Relaxed structures from a DFT study of interstitial C near the interface of nitrided SiO2 on the polar faces of 4H-SiC

They can include metastable forms and reference structures, such as a clean host or a free molecule. Learned potentials proposed many of the starting structures, and made any amorphous part.

A periodic cell (C84H3N13O62Si122, charge +3, net moment 1 μB), relaxed in r2SCAN:
284
Lattice="11.0972 0 0 -0.4268 11.089 0 -0.4669 -0.38 26.8402" pbc="T T T"
C 8.033 0.679 0.605
C 2.032 2.039 0.726
C 3.291 7.274 0.684
C 0.221 7.929 0.672
C 10.139 2.922 0.809
C 6.357 6.512 0.764
N 5.021 1.368 0.933
C 1.227 5.042 0.865
N 8.391 8.773 0.896
N 5.425 9.563 0.872
N 2.465 10.243 0.943
N 10.561 10.959 0.908
N 7.107 3.596 0.972
N 4.203 4.27 0.979
N 9.259 5.813 1.013
Si 9.755 1.123 1.338
Si 5.041 7.855 1.274
Si 2.005 8.551 1.327
Si 10.061 9.28 1.291
Si 7.125 9.996 1.267
Si 1.59 0.312 1.365
Si 6.698 1.89 1.355
Si 3.768 2.574 1.36
Si 0.773 3.317 1.427
Si 8.787 4.123 1.429
Si 5.853 4.764 1.428
Si 2.955 5.499 1.422
Si 8.067 7.068 1.411
Si 4.156 10.753 1.358
Si -0.147 6.234 1.46
C 9.704 1.125 3.233
C 6.723 1.849 3.247
C 5.001 7.766 3.192
C 2.002 8.489 3.223
C 10.139 9.229 3.21
C 7.141 10.018 3.195
C 1.591 0.369 3.257
C 3.723 2.584 3.26
C 0.756 3.326 3.296
C 8.841 4.08 3.3
C 5.866 4.822 3.299
C 2.891 5.557 3.293
C -0.11 6.279 3.314
C 7.99 7.049 3.286
C 4.154 10.727 3.251
Si 8.847 10.482 3.849
Si 6.286 0.136 3.878
Si 3.297 0.865 3.891
Si 0.313 1.601 3.891
Si 8.417 2.348 3.891
Si 5.434 3.085 3.894
Si 2.462 3.823 3.909
Si 10.555 4.555 3.918
Si 7.566 5.322 3.917
Si 4.59 6.058 3.898
Si 1.598 6.78 3.902
Si 9.701 7.532 3.904
Si 6.708 8.293 3.861
Si 3.718 9.005 3.86
Si 0.729 9.737 3.874
C 6.284 0.134 5.779
C 3.299 0.869 5.785
C 0.311 1.603 5.781
C 8.421 2.346 5.783
C 5.44 3.09 5.784
C 2.456 3.831 5.793
C 10.557 4.565 5.798
C 7.565 5.32 5.799
C 4.588 6.06 5.787
C 1.594 6.788 5.793
C 9.696 7.533 5.791
C 6.701 8.278 5.768
C 3.717 9.001 5.768
C 0.735 9.731 5.771
C 8.846 10.474 5.754
Si 1.593 0.365 6.397
Si 9.702 1.103 6.391
Si 6.717 1.854 6.411
Si 3.738 2.595 6.405
Si 0.748 3.33 6.404
Si 8.845 4.078 6.402
Si 5.862 4.818 6.413
Si 2.886 5.558 6.407
Si -0.117 6.296 6.407
Si 7.989 7.043 6.413
Si 5.003 7.777 6.411
Si 2.017 8.506 6.419
Si 10.128 9.25 6.411
Si 7.139 9.991 6.402
Si 4.152 10.723 6.408
C 1.585 0.367 8.278
C 9.692 1.107 8.27
C 6.708 1.866 8.299
C 3.734 2.608 8.283
C 0.737 3.342 8.284
C 8.831 4.094 8.274
C 5.85 4.827 8.3
C 2.878 5.568 8.285
C -0.133 6.314 8.284
C 7.984 7.051 8.304
C 4.992 7.784 8.301
C 2.006 8.516 8.317
C 10.121 9.264 8.304
C 7.13 9.999 8.295
C 4.14 10.732 8.303
Si -0.113 -0.106 8.938
Si 7.993 0.629 8.933
Si 5.003 1.367 8.935
Si 2.039 2.08 8.886
Si 10.099 2.837 8.866
Si 7.138 3.594 8.928
Si 4.15 4.33 8.938
Si 1.171 5.097 8.888
Si 9.273 5.806 8.933
Si 6.279 6.551 8.935
Si 8.417 8.773 8.941
Si 5.426 9.499 8.941
Si 3.292 7.282 8.953
Si 0.296 8.023 8.955
Si 2.435 10.236 8.956
C 2.04 2.076 10.744
C 10.081 2.845 10.714
C 1.16 5.12 10.747
C -0.114 -0.088 10.841
C 7.987 0.644 10.826
C 4.989 1.379 10.825
C 7.138 3.608 10.816
C 4.142 4.343 10.838
C 9.267 5.813 10.831
C 6.272 6.563 10.822
C 8.41 8.792 10.832
C 5.412 9.504 10.834
C 3.275 7.285 10.853
C 0.273 8.028 10.86
C 2.419 10.241 10.863
Si 0.722 3.35 11.153
Si 9.701 1.159 11.448
Si 6.696 1.889 11.438
Si 8.858 4.079 11.442
Si 7.981 7.063 11.44
Si 1.579 0.408 11.511
Si 3.695 2.62 11.454
Si 5.86 4.841 11.455
Si 2.836 5.557 11.486
Si -0.131 6.291 11.498
Si 4.98 7.778 11.479
Si 1.974 8.51 11.494
Si 10.108 9.295 11.491
Si 7.112 10.018 11.463
Si 4.133 10.745 11.465
C 0.729 3.341 12.876
C 9.719 1.185 13.345
C 6.682 1.901 13.302
C 3.683 2.633 13.349
C 5.9 4.857 13.347
C 7.987 7.072 13.301
C 7.102 10.029 13.348
C 8.896 4.063 13.355
C 2.823 5.523 13.417
C -0.135 6.264 13.444
C 4.964 7.761 13.381
C 1.957 8.499 13.372
C 10.098 9.324 13.398
C 4.129 10.733 13.352
C 1.581 0.429 13.491
Si 0.348 1.857 13.91
Si 8.399 2.378 13.941
Si 5.42 3.161 13.947
Si 2.206 3.758 13.892
Si -0.382 4.399 13.911
Si 7.648 5.345 13.917
Si 3.669 9.005 13.932
Si 6.245 0.184 13.954
Si 3.32 0.913 13.99
Si 4.559 6.016 13.99
Si 9.66 7.593 13.973
Si 6.688 8.284 13.976
Si 8.791 10.572 13.969
Si 1.557 6.747 14.091
Si 0.703 9.755 14.086
C 0.73 3.319 15.2
O 7.904 5.443 15.536
H 6.679 8.272 15.455
O 3.622 1.03 15.611
O 8.38 2.217 15.58
O 4.636 5.827 15.627
O 3.468 8.958 15.551
O 8.528 10.764 15.601
N 6.282 0.457 15.7
N 5.394 3.172 15.699
N 9.465 7.77 15.682
N 0.712 9.43 15.826
N 1.619 6.799 15.863
Si 7.909 0.787 16.221
Si 5.049 1.539 16.241
H 0.709 3.3 16.289
Si 2.119 8.443 16.302
Si 8.936 6.31 16.442
Si 4.951 4.585 16.614
O 10.321 5.451 16.709
Si 10.447 8.768 16.704
Si 0.588 6.254 17.178
O 3.564 4.055 17.38
O 8.108 6.721 17.737
O 0.016 7.685 17.724
O 7.86 0.906 17.803
O 4.74 1.701 17.843
O 5.919 5.132 17.811
O 2.586 8.43 17.823
O 9.696 9.654 17.827
Si 3.615 2.767 18.328
O 1.147 5.66 18.605
Si 6.783 6.312 18.556
O 0.152 0.643 18.799
O 5.891 7.652 18.751
O 2.288 2.067 18.857
Si 9.937 10.43 19.218
Si 7.574 0.37 19.297
Si 2.423 8.895 19.347
O 5.95 10.36 19.319
O 2.015 10.473 19.291
Si 1.597 0.747 19.512
Si 5.473 8.853 19.765
O 8.499 10.77 19.796
O 7.409 5.733 19.93
C 4.299 3.364 19.997
Si 0.664 6.399 20.015
O 3.884 8.837 20.019
O 10.121 6.235 20.097
O 1.39 7.871 20.078
O 7.397 1.709 20.204
O -0.398 9.806 20.543
O 4.78 2.494 20.686
O 9.022 3.836 20.742
Si 8.816 5.466 20.706
O 1.354 0.886 21.119
O 6.166 8.482 21.167
Si 8.095 2.655 21.336
O 1.193 5.669 21.368
Si 0.221 10.655 21.808
O 6.803 3.39 22.068
O 8.573 5.956 22.217
O 7.611 10.406 22.191
Si 5.476 2.551 22.287
O 5.779 1.017 22.509
O 8.844 1.78 22.465
Si 6.651 9.163 22.529
O 1.352 9.932 22.721
O 10.572 -0.087 22.837
Si 9.027 0.265 23.032
Si 1.348 5.754 22.97
O 4.249 3.085 23.096
O 1.97 4.337 23.433
O 2.393 6.896 23.439
O 7.461 8.088 23.363
O 5.401 9.686 23.418
Si 7.755 6.522 23.466
O 6.36 5.708 23.677
Si 5.367 0.083 23.775
O -0.031 6.045 23.753
O 3.782 0.181 23.886
Si 2.052 10.352 24.127
Si 3.229 3.707 24.192
O 8.632 -0.021 24.594
O 8.659 6.454 24.784
O 4.594 7.366 24.773
Si 2.987 7.525 24.794
O 4.167 4.779 24.942
Si 5.312 5.919 24.879
O 2.53 9.046 24.923
O 1.532 0.143 25.082
O 6.121 0.716 25.06
Si 10.153 6.003 25.088
O -0.062 2.118 25.211
O 2.63 2.577 25.16
O 8.267 2.324 25.363
O 10.002 4.43 25.484
Si 7.655 0.805 25.601
Si 1.414 1.635 25.696
Si 9.735 2.877 25.828
O 2.497 6.709 26.126
O -0.291 7.129 26.112
O 6.2 5.909 26.222
H 0.803 4.663 26.615

A periodic cell (C84H3N13O62Si122, charge +2, net moment 2 μB), relaxed in r2SCAN:
284
Lattice="11.0972 0 0 -0.4268 11.089 0 -0.4669 -0.38 26.8402" pbc="T T T"
C 8.034 0.677 0.611
C 2.032 2.038 0.73
C 3.295 7.28 0.697
C 0.218 7.932 0.682
C 10.138 2.921 0.814
C 6.359 6.513 0.771
N 5.02 1.368 0.935
C 1.227 5.044 0.869
N 8.389 8.772 0.898
N 5.424 9.561 0.874
N 2.464 10.24 0.944
N 10.561 10.958 0.911
N 7.108 3.595 0.974
N 4.204 4.271 0.98
N 9.261 5.812 1.014
Si 9.756 1.12 1.347
Si 5.04 7.85 1.282
Si 2.004 8.543 1.332
Si 10.06 9.276 1.299
Si 7.123 9.992 1.277
Si 1.59 0.309 1.374
Si 6.697 1.891 1.364
Si 3.77 2.575 1.368
Si 0.774 3.319 1.433
Si 8.788 4.125 1.437
Si 5.854 4.766 1.435
Si 2.956 5.503 1.427
Si 8.066 7.066 1.417
Si 4.154 10.75 1.365
Si -0.147 6.237 1.466
C 9.703 1.125 3.238
C 5.002 7.767 3.199
C 2 8.491 3.23
C 10.137 9.23 3.215
C 7.141 10.018 3.2
C 1.59 0.369 3.26
C 6.722 1.849 3.252
C 3.723 2.584 3.264
C 0.756 3.326 3.299
C 8.841 4.08 3.304
C 5.867 4.822 3.302
C 2.892 5.558 3.295
C -0.109 6.28 3.319
C 7.992 7.05 3.289
C 4.153 10.726 3.254
Si 6.286 0.134 3.882
Si 3.297 0.863 3.894
Si 0.314 1.6 3.896
Si 8.418 2.347 3.896
Si 5.435 3.085 3.899
Si 2.463 3.824 3.913
Si 10.556 4.556 3.923
Si 7.566 5.322 3.922
Si 4.592 6.058 3.902
Si 1.599 6.781 3.906
Si 9.701 7.533 3.908
Si 6.708 8.29 3.865
Si 3.717 9.002 3.863
Si 0.73 9.733 3.878
Si 8.849 10.479 3.854
C 6.283 0.134 5.782
C 3.298 0.87 5.787
C 0.311 1.605 5.784
C 8.421 2.348 5.787
C 5.44 3.091 5.787
C 2.455 3.832 5.796
C 10.557 4.567 5.802
C 7.565 5.321 5.803
C 4.588 6.061 5.79
C 1.594 6.789 5.796
C 9.697 7.535 5.794
C 6.701 8.279 5.771
C 3.717 9.001 5.771
C 0.734 9.733 5.775
C 8.845 10.475 5.758
Si 1.591 0.366 6.399
Si 9.7 1.105 6.394
Si 6.716 1.855 6.412
Si 3.736 2.597 6.407
Si 0.746 3.332 6.407
Si 8.844 4.08 6.404
Si 5.861 4.821 6.415
Si 2.885 5.561 6.409
Si -0.118 6.3 6.409
Si 7.988 7.046 6.415
Si 5.002 7.78 6.412
Si 2.015 8.509 6.419
Si 10.127 9.253 6.413
Si 7.138 9.994 6.404
Si 4.149 10.725 6.409
C 1.586 0.368 8.279
C 9.693 1.108 8.273
C 6.709 1.866 8.301
C 3.734 2.608 8.284
C 0.738 3.342 8.287
C 8.831 4.094 8.276
C 5.851 4.827 8.302
C 2.879 5.569 8.287
C -0.131 6.314 8.286
C 7.985 7.051 8.306
C 4.993 7.785 8.303
C 2.006 8.517 8.318
C 10.121 9.265 8.306
C 7.13 10 8.297
C 4.14 10.732 8.305
Si -0.113 -0.104 8.937
Si 7.992 0.631 8.932
Si 5.002 1.369 8.933
Si 2.038 2.082 8.885
Si 10.098 2.84 8.866
Si 7.137 3.595 8.927
Si 4.148 4.332 8.937
Si 1.169 5.099 8.888
Si 9.272 5.808 8.932
Si 6.277 6.553 8.934
Si 8.416 8.775 8.94
Si 5.425 9.502 8.939
Si 3.291 7.284 8.951
Si 0.295 8.025 8.953
Si 2.434 10.238 8.953
C 2.041 2.077 10.744
C 10.083 2.845 10.715
C 1.161 5.119 10.748
C -0.113 -0.088 10.842
C 7.988 0.644 10.827
C 4.991 1.379 10.826
C 7.139 3.608 10.817
C 4.143 4.342 10.839
C 9.268 5.812 10.832
C 6.273 6.563 10.823
C 8.411 8.791 10.833
C 5.413 9.504 10.835
C 3.276 7.285 10.854
C 0.274 8.028 10.861
C 2.421 10.24 10.863
Si 0.727 3.348 11.151
Si 9.704 1.157 11.444
Si 6.698 1.887 11.433
Si 3.698 2.617 11.448
Si 8.861 4.077 11.437
Si 7.984 7.061 11.436
Si 1.582 0.407 11.504
Si 5.863 4.84 11.45
Si 2.839 5.556 11.48
Si -0.128 6.289 11.492
Si 4.983 7.777 11.474
Si 1.977 8.509 11.489
Si 10.11 9.293 11.486
Si 7.115 10.015 11.457
Si 4.135 10.742 11.459
C 0.729 3.343 12.875
C 9.72 1.186 13.344
C 6.683 1.901 13.3
C 3.683 2.632 13.348
C 5.9 4.857 13.347
C 7.988 7.072 13.3
C 7.103 10.029 13.346
C 8.896 4.064 13.355
C 2.824 5.523 13.417
C -0.135 6.265 13.444
C 4.965 7.761 13.38
C 1.958 8.5 13.372
C 10.099 9.324 13.397
C 4.13 10.732 13.351
C 1.582 0.43 13.491
Si 6.247 0.182 13.944
Si 0.351 1.856 13.905
Si 8.401 2.378 13.933
Si 5.421 3.159 13.938
Si 2.209 3.757 13.885
Si -0.381 4.399 13.904
Si 7.649 5.344 13.912
Si 3.672 9.004 13.927
Si 3.321 0.911 13.983
Si 4.561 6.016 13.983
Si 9.662 7.591 13.966
Si 6.689 8.283 13.969
Si 8.793 10.572 13.961
Si 1.559 6.746 14.083
Si 0.705 9.756 14.078
C 0.732 3.32 15.196
H 6.682 8.271 15.449
O 7.905 5.442 15.534
O 3.622 1.028 15.608
O 8.38 2.216 15.576
O 4.637 5.827 15.625
O 3.47 8.957 15.55
O 8.531 10.761 15.599
N 6.284 0.453 15.695
N 5.395 3.169 15.695
N 9.469 7.769 15.68
N 0.712 9.432 15.825
N 1.618 6.8 15.863
Si 7.91 0.785 16.21
Si 5.052 1.536 16.23
H 0.712 3.301 16.286
Si 2.118 8.445 16.293
Si 8.937 6.311 16.436
Si 4.953 4.583 16.604
O 10.319 5.452 16.717
Si 10.449 8.768 16.698
Si 0.588 6.258 17.175
O 3.569 4.055 17.381
O 8.11 6.722 17.734
O 0.015 7.687 17.726
O 7.862 0.903 17.796
O 4.745 1.694 17.838
O 5.921 5.128 17.805
O 2.583 8.438 17.82
O 9.698 9.654 17.827
Si 3.624 2.763 18.322
Si 6.784 6.309 18.547
O 1.147 5.664 18.606
O 5.891 7.648 18.748
O 0.161 0.645 18.793
O 2.298 2.07 18.862
Si 9.941 10.434 19.212
Si 7.575 0.371 19.287
Si 2.423 8.896 19.343
O 5.958 10.354 19.317
O 2.021 10.477 19.3
Si 1.602 0.751 19.512
Si 5.475 8.849 19.761
O 8.506 10.787 19.794
O 7.407 5.732 19.924
C 4.331 3.352 19.986
Si 0.661 6.404 20.013
O 3.885 8.835 20.014
O 10.117 6.236 20.097
O 1.39 7.875 20.078
O 7.386 1.711 20.193
O -0.397 9.812 20.541
O 4.753 2.468 20.698
O 9.017 3.834 20.736
Si 8.812 5.466 20.703
O 1.35 0.894 21.118
O 6.164 8.477 21.165
Si 8.084 2.655 21.326
O 1.188 5.677 21.37
Si 0.218 10.662 21.808
O 6.79 3.395 22.05
O 8.566 5.952 22.213
O 7.614 10.396 22.184
Si 5.471 2.549 22.29
O 5.795 1.021 22.52
O 8.828 1.778 22.457
Si 6.649 9.158 22.528
O 1.348 9.94 22.72
O 10.566 -0.078 22.833
Si 9.018 0.265 23.03
Si 1.341 5.758 22.974
O 4.246 3.081 23.103
O 1.972 4.339 23.424
O 2.381 6.902 23.443
O 7.455 8.081 23.361
O 5.401 9.687 23.413
Si 7.75 6.514 23.468
O 6.355 5.7 23.677
Si 5.369 0.082 23.78
O -0.039 6.038 23.755
O 3.783 0.187 23.871
Si 2.055 10.357 24.125
Si 3.223 3.709 24.195
O 8.62 -0.025 24.588
O 8.655 6.446 24.781
O 4.593 7.366 24.754
Si 2.986 7.526 24.8
O 4.162 4.78 24.939
Si 5.309 5.92 24.883
O 2.542 9.053 24.913
O 1.535 0.147 25.079
O 6.118 0.709 25.069
Si 10.15 6 25.099
O -0.066 2.113 25.215
O 2.622 2.579 25.158
O 8.267 2.317 25.364
O 9.998 4.424 25.481
Si 7.653 0.8 25.612
Si 1.411 1.634 25.705
Si 9.732 2.874 25.837
O 2.498 6.717 26.126
O -0.298 7.124 26.114
O 6.196 5.911 26.222
H 0.802 4.666 26.619

A periodic cell (C84H3N13O62Si122, charge +2), relaxed in r2SCAN:
284
Lattice="11.0972 0 0 -0.4268 11.089 0 -0.4669 -0.38 26.8402" pbc="T T T"
C 7.975 0.704 0.57
C 2.021 2.075 0.714
C 6.339 6.527 0.744
C 3.286 7.299 0.694
C 0.209 7.953 0.678
C 10.123 2.952 0.798
N 5.001 1.384 0.922
C 1.206 5.066 0.852
N 8.371 8.792 0.886
N 5.403 9.571 0.866
N 2.445 10.258 0.938
N 10.538 10.98 0.893
N 7.09 3.611 0.969
N 4.188 4.292 0.962
N 9.244 5.831 1.003
Si 9.728 1.142 1.313
Si 5.026 7.86 1.284
Si 1.991 8.559 1.331
Si 10.043 9.295 1.288
Si 7.098 10.007 1.263
Si 1.573 0.333 1.355
Si 6.671 1.91 1.363
Si 3.754 2.597 1.361
Si 0.759 3.343 1.427
Si 8.769 4.144 1.435
Si 5.837 4.783 1.425
Si 2.938 5.521 1.417
Si 8.045 7.083 1.403
Si 4.135 10.763 1.36
Si -0.163 6.256 1.461
C 1.577 0.382 3.246
C 9.683 1.137 3.214
C 6.707 1.859 3.248
C 4.993 7.774 3.198
C 1.992 8.499 3.227
C 10.126 9.24 3.204
C 7.127 10.028 3.188
C 4.141 10.735 3.248
C 3.712 2.595 3.257
C 0.743 3.338 3.292
C 8.828 4.091 3.3
C 5.853 4.832 3.295
C 2.879 5.566 3.287
C -0.121 6.289 3.313
C 7.978 7.058 3.278
Si 8.837 10.488 3.843
Si 6.274 0.141 3.879
Si 3.286 0.872 3.888
Si 0.299 1.608 3.883
Si 8.405 2.356 3.89
Si 5.423 3.094 3.897
Si 2.451 3.832 3.91
Si 10.545 4.564 3.92
Si 7.553 5.331 3.92
Si 4.58 6.064 3.901
Si 1.589 6.788 3.904
Si 9.689 7.54 3.902
Si 6.698 8.298 3.861
Si 3.709 9.008 3.862
Si 0.72 9.742 3.869
C 6.278 0.133 5.78
C 3.293 0.869 5.784
C 0.303 1.603 5.775
C 8.414 2.346 5.783
C 5.434 3.09 5.787
C 2.45 3.83 5.795
C 10.55 4.565 5.8
C 7.558 5.319 5.801
C 4.581 6.058 5.79
C 1.59 6.785 5.796
C 9.69 7.531 5.79
C 6.697 8.277 5.77
C 3.713 8.999 5.771
C 0.73 9.731 5.769
C 8.839 10.474 5.751
Si 1.585 0.364 6.394
Si 9.694 1.103 6.39
Si 6.71 1.853 6.412
Si 3.731 2.594 6.409
Si 0.74 3.33 6.406
Si 8.837 4.078 6.405
Si 5.854 4.818 6.42
Si 2.88 5.556 6.414
Si -0.124 6.297 6.409
Si 7.982 7.042 6.416
Si 4.998 7.776 6.415
Si 2.012 8.506 6.419
Si 10.122 9.25 6.407
Si 7.132 9.991 6.402
Si 4.145 10.722 6.409
C 1.588 0.356 8.277
C 9.694 1.096 8.271
C 6.709 1.854 8.304
C 3.736 2.595 8.29
C 0.74 3.33 8.289
C 8.831 4.081 8.279
C 5.851 4.813 8.311
C 2.882 5.553 8.296
C -0.128 6.299 8.288
C 7.985 7.035 8.311
C 4.996 7.767 8.309
C 2.01 8.502 8.32
C 10.124 9.25 8.303
C 7.131 9.985 8.298
C 4.143 10.718 8.308
Si -0.111 -0.118 8.932
Si 7.992 0.617 8.929
Si 5.002 1.354 8.937
Si 2.04 2.068 8.888
Si 10.1 2.828 8.866
Si 7.137 3.582 8.935
Si 1.171 5.085 8.896
Si 9.275 5.795 8.935
Si 6.279 6.535 8.947
Si 8.419 8.76 8.938
Si 5.425 9.482 8.944
Si 4.15 4.316 8.951
Si 3.295 7.267 8.96
Si 0.299 8.01 8.952
Si 2.435 10.223 8.953
C 10.093 2.825 10.716
C -0.103 -0.112 10.838
C 7.994 0.619 10.825
C 4.996 1.351 10.833
C 2.049 2.054 10.75
C 7.145 3.584 10.831
C 1.174 5.095 10.761
C 9.28 5.79 10.839
C 6.283 6.53 10.845
C 8.422 8.764 10.832
C 5.418 9.469 10.846
C 4.153 4.314 10.864
C 3.288 7.256 10.87
C 0.288 8.002 10.862
C 2.427 10.214 10.866
Si 0.737 3.324 11.16
Si 9.714 1.133 11.431
Si 6.705 1.858 11.436
Si 8.871 4.054 11.44
Si 7.997 7.035 11.445
Si 7.124 9.985 11.448
Si 1.593 0.382 11.504
Si 3.706 2.585 11.467
Si 5.871 4.809 11.487
Si 2.854 5.528 11.507
Si -0.114 6.265 11.499
Si 4.993 7.736 11.502
Si 1.991 8.481 11.495
Si 10.126 9.264 11.475
Si 4.142 10.711 11.461
C 0.745 3.313 12.886
C 9.733 1.155 13.33
C 6.693 1.861 13.306
C 8.008 7.042 13.313
C 7.119 9.989 13.334
C 3.692 2.586 13.377
C 8.911 4.036 13.361
C 5.916 4.807 13.406
C 4.981 7.701 13.429
C 1.979 8.466 13.383
C 10.125 9.288 13.387
C 4.14 10.691 13.353
C 1.596 0.398 13.495
C 2.842 5.485 13.46
C -0.117 6.237 13.463
Si 6.258 0.134 13.928
Si 0.364 1.822 13.906
Si 8.414 2.346 13.913
Si 2.22 3.717 13.908
Si -0.366 4.367 13.913
Si 7.674 5.315 13.937
Si 3.695 8.962 13.939
Si 8.82 10.529 13.918
Si 3.335 0.863 14.014
Si 5.426 3.096 13.98
Si 9.683 7.565 13.975
Si 6.709 8.249 13.979
Si 4.575 5.942 14.085
Si 1.579 6.717 14.106
Si 0.729 9.727 14.071
C 0.736 3.281 15.21
H 6.725 8.257 15.461
O 3.635 0.921 15.649
O 8.393 2.174 15.563
O 7.974 5.441 15.553
O 3.51 8.923 15.566
O 8.577 10.704 15.558
N 6.307 0.369 15.684
N 5.372 3.041 15.74
O 4.628 5.653 15.74
N 9.509 7.769 15.698
N 0.756 9.422 15.822
N 1.647 6.791 15.895
Si 7.937 0.719 16.118
Si 5.057 1.417 16.292
H 0.717 3.255 16.299
Si 2.153 8.438 16.309
Si 8.985 6.318 16.464
Si 5.05 4.416 16.726
Si -0.594 8.77 16.698
O 10.357 5.45 16.766
Si 0.622 6.26 17.209
O 7.975 0.747 17.723
O 6.26 4.885 17.721
O 3.93 3.9 17.835
O 8.167 6.744 17.782
O 0.047 7.696 17.751
O 2.606 8.474 17.844
O 9.807 9.715 17.824
O 4.94 1.486 17.93
O 1.188 5.67 18.639
Si 6.942 6.061 18.577
Si 4.049 2.583 18.777
O 0.292 0.651 18.921
O 5.834 7.183 18.933
O 6.071 9.828 18.904
Si 7.605 -0.135 18.984
O 2.587 1.991 19.112
Si 10.052 10.428 19.245
Si 2.486 8.861 19.389
O 2.122 10.435 19.465
Si 1.748 0.742 19.662
Si 5.511 8.524 19.747
O 8.525 10.637 19.766
O 7.637 5.481 19.922
O 3.952 8.684 20.046
C 7.129 1.36 20.095
Si 0.751 6.394 20.058
O 1.447 7.865 20.126
O 4.811 2.856 20.199
O 10.209 6.308 20.18
O 7.901 2.25 20.302
O -0.375 9.792 20.604
Si 8.892 5.745 20.912
O 6.3 8.506 21.147
O 1.407 0.859 21.253
O 1.253 5.652 21.41
O 9.101 4.255 21.606
Si 5.104 2.716 21.787
Si 8.049 3.113 21.91
Si 0.191 10.66 21.881
O 6.518 3.511 22.094
O 8.46 6.716 22.105
O 5.454 1.193 22.203
O 7.47 10.614 22.186
Si 6.528 9.328 22.508
O 8.665 1.923 22.742
O 3.88 3.201 22.683
O 10.462 0.043 22.763
O 1.22 9.892 22.858
Si 1.281 5.835 23.017
Si 8.944 0.346 23.108
O 5.149 9.872 23.118
Si 5.222 0.292 23.545
Si 7.7 6.879 23.516
O 2.289 7.013 23.46
O 1.816 4.458 23.642
O 6.442 5.859 23.631
O 7.225 8.409 23.604
O -0.158 6.142 23.678
O 3.658 0.318 23.842
Si 3.171 3.716 24.054
Si 2.018 10.4 24.186
O 8.619 -0.019 24.648
O 4.577 7.352 24.65
O 4.278 4.688 24.721
O 6.134 0.828 24.785
Si 5.322 5.92 24.801
O 8.652 6.672 24.771
Si 2.988 7.58 24.795
O 2.622 9.13 24.956
O 1.474 0.175 25.131
O 2.653 2.569 25.068
Si 10.104 6.085 25.073
O -0.06 2.222 25.201
O 8.244 2.357 25.371
O 9.886 4.502 25.418
Si 7.579 0.853 25.57
Si 1.413 1.699 25.686
Si 9.709 2.939 25.827
O 2.544 6.73 26.111
O -0.271 7.142 26.105
O 6.141 5.917 26.185
H 0.779 4.691 26.6
